## Nd4Os6O19 (space group I23)
DFT-r2SCAN results
bulk elastic modulus: 120 GPa

## Mg₈Pt (space group I4/mmm, tetragonal)
DFT-r2SCAN results
hyperbolic bandwidth: 0.00 eV
average interband ε₂ between 800 and 2500 nm: 54